Q: What does HISS give for a neutral Zr vacancy in a sheet of HfZrSSe3 (48-atom cell) (remark: doubtful)?
A: The electron affinity is 4.80 eV.